First-principles data

We ran RPBE + transition-state theory with r2SCAN vibrations on the Ni adatom on Ni/Si-terminated δ-Ni2Si(101) (bulk-terminated, minimum-surface-energy termination) (remark: the same calculation in r2SCAN missed its lab check on pure metals' adatoms; uses lower magnetic states in which it wasn't relaxed) and found that its log10 of the defect's own diffusion coefficient in cm²/s at 300 °C (along [010]) is -8.6, its log10 of the surface mass-transport diffusivity δD in cm³/s at 100 °C (along [010], stoichiometric crystal) is -26.3, its log10 of the surface mass-transport diffusivity δD in cm³/s at 300 °C (along [010], stoichiometric crystal) is -20.8 and its log10 of the surface mass-transport diffusivity δD in cm³/s at 400 °C (along [010], stoichiometric crystal) is -19.3.
We ran r2SCAN + transition-state theory with r2SCAN vibrations on Si(i) in hexagonal palladium silicide (Pd2Si) in P-62m (remark: this method missed its lab check on diffusion in compounds; the vibrations may not be converged with the k-points; a lower path may exist; the crystal distorts easily, so it may depend on the cell; may be far off, as the crystal is nearly unstable) and found that its log10 of the defect's own diffusion coefficient in cm²/s at 300 °C (in the basal plane) is -25.9.
When the W-site vacancy on the Si-terminated (101) surface of C11b WSi2 (bulk-terminated, minimum-surface-energy termination) is calculated with RPBE + transition-state theory with r2SCAN vibrations (remark: the same calculation in r2SCAN missed its lab check on pure metals' adatoms; a lower path may exist; a lower form of the defect may exist; may depend on the cell's size; may not be converged with the cell's size; uses lower magnetic states in which it wasn't relaxed; this ideal face wouldn't be stable in equilibrium), the log10 of the defect's own diffusion coefficient in cm²/s at 300 °C (across [010]) is -31.5, the log10 of the surface mass-transport diffusivity δD in cm³/s at 100 °C (across [010], stoichiometric crystal) is -69.6, the log10 of the surface mass-transport diffusivity δD in cm³/s at 300 °C (across [010], stoichiometric crystal) is -47.7 and the log10 of the surface mass-transport diffusivity δD in cm³/s at 400 °C (across [010], stoichiometric crystal) is -41.6.
We ran r2SCAN + transition-state theory with r2SCAN vibrations on the Mo adatom on Mo/Si-terminated C11b MoSi2(110) (ideal cut) (remark: this method missed its lab check on pure metals' adatoms; its lowest form is Mo on Si's site plus Si adatom; uses lower magnetic states in which it wasn't relaxed; this ideal face wouldn't be stable in equilibrium) and found that its log10 of the defect's own diffusion coefficient in cm²/s at 300 °C (along [-110]) is -18.5.